compound; space group; case; functional; remark; result
Nb2N; P-31m; interstitial Cl, Cl takes a site of N and pushes that atom out, under 1 bar of Cl2, if no compound forms; PBEsol on rescaled r2SCAN geometries; "not checked against measurements; the lowest interstitial has a host atom off its site, which may take a high barrier to reach; in the undisturbed crystal it would dissolve less, bind to vacancies more strongly and perhaps move faster"; "log₁₀ c_eq (dissolved Cl atoms per host atom, T = 100 °C) -51.5; log₁₀ c_eq (dissolved Cl atoms per host atom, T = 400 °C) -30.7; log₁₀ c_eq (dissolved Cl atoms per host atom, T = 800 °C) -21.0"
wurtzite Al0.67Sc0.33N(0001) film sandwiched between two Pt(111) electrodes under short-circuit boundary conditions; -; 8 cation planes thick, ordered alloy with zigzag chains of the rarer cation, fcc Pt strained to fit the film, abrupt single-domain model, polarized from bottom to top, with one added N atom in the layer of cation plane 4 from the bottom, one per 55 Å², neutral cell, planes counted from the interface that the polarization points away from; r2SCAN+rVV10; not checked against measurements; "mean QTAIM charge of the cations in cation plane 1 2.23 e; mean QTAIM charge of the cations in cation plane 2 2.23 e; mean QTAIM charge of the cations in cation plane 3 2.23 e; mean QTAIM charge of the cations in cation plane 4 2.23 e; mean QTAIM charge of the cations in cation plane 5 2.23 e; mean QTAIM charge of the cations in cation plane 6 2.23 e"
reaction of ZrCl2F2 with HF to form ZrClF3 and HCl in the gas phase; -; -; transition-state theory with Eckart tunneling on ωB97M-V//ωB97X-D3(BJ); "this method missed its lab check on rates; overstated, as the saddle lies below the reactants"; "log10 k_HPL at 100 °C (k in cm³/molecule/s) -12.2; log10 k_HPL at 200 °C (k in cm³/molecule/s) -12.4; log10 k_HPL at 300 °C (k in cm³/molecule/s) -12.5; log10 k_HPL at 400 °C (k in cm³/molecule/s) -12.5"
elementary step N2H4* → NH2NH* + H* over Mo(321) in the presence of 1.2 adsorbed PhEt molecules per nm²; -; 1.67 nm² cell, PhEt: ethylbenzene; RPBE//rev-vdW-DF2; not checked against measurements; reaction energy at infinite separation of the adsorbed species -1.10 eV
vapor-phase oxidative addition (OA) step RhCl3 + H2S → RhH(SH)Cl3; -; -; transition-state theory with Eckart tunneling on r2SCAN-D4//ωB97X-D3(BJ); "the same calculation in ωB97M-V missed its lab check on rates; a ground state's spin is unsure; needs a change of spin, so may be far slower; another path, which needs no crossing of spins, may set the rate; may be far slower at low pressure"; "log10 of the high-pressure rate constant k_∞ (cm³ molecule⁻¹ s⁻¹) on the triplet potential energy surface at T = 100 °C -9.4; log10 of the high-pressure rate constant k_∞ (cm³ molecule⁻¹ s⁻¹) on the triplet potential energy surface at T = 200 °C -9.4; log10 of the high-pressure rate constant k_∞ (cm³ molecule⁻¹ s⁻¹) on the triplet potential energy surface at T = 300 °C -9.4; log10 of the high-pressure rate constant k_∞ (cm³ molecule⁻¹ s⁻¹) on the triplet potential energy surface at T = 400 °C -9.6"
PO(a) → O(a) + P(a) dissociation step on the Pt(111) facet; -; -; harmonic transition-state theory on r2SCAN+rVV10//rev-vdW-DF2; the same calculation in rev-vdW-DF2 missed its lab check on barriers; "log10 k_f(200 °C) in s⁻¹ -11.8; log10 k_f(300 °C) in s⁻¹ -7.5; log10 k_f(400 °C) in s⁻¹ -4.5; log10 of the reverse rate coefficient in s⁻¹ per surface site at 300 °C, for unit coverages of the reacting species 1.6"
amorphous 3:1:1 indium-gallium-zinc oxide; -; "In atom (bonded to 5 O; 3.35 Å from the defect) at interstitial H (charge -1; as H on metal; nearest metals Zn at 1.6 Å, Ga at 1.8 Å, In at 3.1 Å, In at 3.3 Å and In at 3.3 Å)"; r2SCAN; "not checked against measurements; a learned potential made the glass; usually not the lowest form at this charge; without the cell's charged background, about 0.2 eV higher per unit of positive charge; with the core hole its sign may differ"; "initial-state contribution to the In 1s binding energy shift from the average over In atoms in the defect-free film -0.14 eV; ΔE_B(In 1s, initial state) with respect to the same site in the defect-free cell -0.11 eV"
single adatom of Ag at a step of type A (square microfacet) on Ti(0001); -; -; RPBE; the same calculation in r2SCAN+rVV10 missed its lab check on barriers; "terrace hopping barrier, upper terrace 0.047 eV; hop barrier for an adatom attached at the step's foot, moving along the step 0.175 eV; energy barrier for an adatom at the upper step edge to hop down to the lower terrace 0.452 eV; additional step-edge barrier for hopping down, taken as descent saddle energy minus terrace saddle energy 0.469 eV; energy barrier for an adatom at the upper step edge to descend by exchange with a step-edge atom 0.683 eV; step-edge (Ehrlich–Schwoebel) barrier for interlayer exchange, descent saddle minus terrace saddle 0.699 eV"
Si3N4 on the polar faces of GaN; -; "Ga atom (bonded to 3 N at 1.96 to 2.09 Å and 1 Ga at 2.65 Å; 1.8 Å from the defect's centre; 6.2 Å into the GaN from the interface at the Ga face (0001) of GaN) at an N vacancy (charge -1; 6.0 Å into the GaN from the interface at the N face (000-1) of GaN) in a stack"; PBEsol ΔSCF on HSE06 geometries; "atoms' shifts narrowly missed their lab check; one small model of the interface"; "Ga 2p CLS vs. the mean BE in the defect-free GaN interior -0.75 eV; Ga 2p binding energy shift due to initial-state effects, relative to the line averaged over the GaN interior before the defect is introduced -0.27 eV; contribution of final-state effects to the gallium 2p XPS peak shift from the mean position inside the GaN without the defect -0.48 eV"
amorphous Al2SiO5; -; reaction Si-O + HCl → Si-Cl + H-O of one molecule with one Si-O bond, at one 1.61 Å bond picked as typical, with the attacked Si bonded to 4 O, and the leaving O to 2 Si at an angle of 144° to the bond; r2SCAN+rVV10; "barely checked against measurements; a learned potential made the glass; other bonds change too; probably about 0.2 eV too low, to judge by coupled cluster on molecules; the search is unsure in glasses with a metal; includes a lasting rearrangement of the glass"; TS energy (relative to the isolated molecule and bare glass) 2.39 eV
bare Ir(111); -; "surface Ir atom (bonded to 9 Ir, and to O of the adsorbate; 0.1 Å above the adsorbate-free surface's top heavy atom; one of 4 alike) beside the adsorbed product of the step O2 → O* + O* (O2 dissociates at its O-O bond), coverage 0.98 per nm²"; r2SCAN+rVV10; the product may have lower forms; "shortest Ir-Ir bond distance 2.65 Å; length of the longest iridium–iridium bond 2.82 Å; length of the Ir-O bond to the adsorbed species 2.03 Å"
AlN; -; Tc_Al, charge +1, spin 1/2, about Cs symmetry, nucleus: Al with 4 N at 1.86 to 1.95 Å, 2.93 Å from the atom with the most spin; PBEsol on HSE06 geometries; the isotropic part lacks core polarization; "a_iso(²⁷Al) 34.8 MHz; ²⁷Al anisotropic hyperfine constant b (A∥ = a + 2b) 2.52 MHz"